At the HSE06 (partly with r²SCAN force constants) + T-matrix and Boltzmann transport level, Rh on Si's site in β-Si3N4 (space group P63/m) (charge +1, no free-carrier scattering, averaged over directions) (remark: the same calculation in r2SCAN missed its lab check on dopants that give free carriers; the defect's scattering is probably a little low; may not be converged in the phonon mesh; this method makes the pure crystal's conductivity far too high; a defect's relative effect may be much too large) shows a defect density required to reduce the lattice thermal conductivity by 10% at 300 K of 1.9e+18 per cm³ and a defect density required to reduce the lattice thermal conductivity by 50% at 300 K of 3.1e+19 per cm³.
At the ωB97M-V/C-PCM//B3LYP-D4 level, the aqueous cleavage of the Ge-O bond of Ge(OH)3-OGe(OH)3 (a cluster model of GeO2) by F⁻ (no further explicit waters, etchant at 1 mol/L, associative path) (remark: this method missed its lab check; the vibrations don't confirm a saddle; with so few waters the barrier may be far off) shows a ΔG‡(25 °C, largest rise from reactants or any earlier minimum) of 63.3 kJ/mol and a log10 of the pseudo-first-order Eyring rate constant per bond in s⁻¹ at 25 °C and 1 mol/L etchant of 1.7.